Calculated properties

formula & space group & functional & remark & result \\
\hline
Ti2NbCu & Fm-3m, no. 225 & DFT (PBEsol) & - & elastic Debye temperature 399.1 K \\
Nb3Cu2Al & P4/mmm, no. 123 & DFT (r2SCAN) & - & density of states within about 0.2 eV of the Fermi level 0.615 states/eV per atom; Drude plasma energy (mean over directions) 5.146 eV; Drude plasma energy (in the basal plane) 6.107 eV; Drude plasma energy (along c) 2.198 eV; resistivity times mean free path, ρλ (mean over directions) 10.75 10⁻¹⁶ Ω m²; resistivity times mean free path, ρλ (in the basal plane) 7.720 10⁻¹⁶ Ω m² \\
ordered V2Si0.5Sn0.5C & P-6m2, no. 187 & PET-MAD-S 1.6 (machine-learned potential) & - & formation energy -0.50 eV/atom \\
YInSb2S8 & C2/m, no. 12 & SevenNet-l3i5+D3(BJ) (machine-learned potential) & doubtful: it relaxed to a cell whose proportions differ from the given one's by over 8% & bulk modulus 44 GPa \\